| compound | space group | case | method | result |
|---|---|---|---|---|
| Hf2 Ir1 Rh1 | #225 | - | hybrid DFT (HSE06) | mean density of states in a window of roughly ±0.2 eV centred on E_F 0.613 states/eV per atom; mean Fermi velocity ⟨v_F⟩ 5.779 10⁵ m/s |
| As4 Cu1 Zr2 | #115 | - | OFR2 | mean density of states in a window of roughly ±0.2 eV centred on E_F 0.233 states/eV per atom |
| CdGeBi2 | I-42d | - | r²SCAN+SOC | mean density of states in a window of roughly ±0.2 eV centred on E_F 0.136 states/eV per atom |
| ScTaP2 | R-3m | on the lattice of ScZrP2 | hybrid DFT (HSE06) | mean density of states in a window of roughly ±0.2 eV centred on E_F 0.329 states/eV per atom; mean Fermi velocity ⟨v_F⟩ 5.801 10⁵ m/s |
| Ni1 Ru2 | #164 | in the NiCu2 lattice | SG4 | mean density of states in a window of roughly ±0.2 eV centred on E_F 1.242 states/eV per atom; mean Fermi velocity ⟨v_F⟩ 3.970 10⁵ m/s; polarization-averaged intraband plasma energy 8.464 eV; free-carrier plasma energy in the ab plane 9.041 eV; unscreened plasma frequency along c 7.172 eV; orientationally averaged ρλ figure of merit 3.844 10⁻¹⁶ Ω m² |
| Nb2Ti2CN2 | Imm2 | - | DFT (r2SCAN) | mean density of states in a window of roughly ±0.2 eV centred on E_F 0.454 states/eV per atom |
| CaYPd4In2 | P-6m2 | - | DFT (LDA) | mean density of states in a window of roughly ±0.2 eV centred on E_F 0.523 states/eV per atom |
| Al4N3P | P3m1 | at 9 GPa | hybrid DFT (HSE06) | mean density of states in a window of roughly ±0.2 eV centred on E_F 0.017 states/eV per atom |